Simulation summary

- Ni3In (space group P63/mmc), Ag substituting for Ni, 8.33% Ag: HSE06 (remark: doubtful: the cells may be in different spin or electronic states, so their differences needn't come from the stated change) average DOS within approximately ±0.4 eV of the Fermi level 0.293 states/eV per atom, near-E$_F$ spin polarization -7.91 %, M$_{tot}$ per cell 8.909 μ_B, largest local magnetic moment (spin contribution) 0.962 μ_B